Computed values

## Y5Si4 (Pnma, No. 62)
r²SCAN results
crystal density: 4.40 g/cm³
E_coh per atom: 5.20 eV/atom
density of states at the Fermi level: 0.697 per eV per atom
experiment: Y5Si4 (phase not stated): density = 4.51 g/cm³ (X-ray)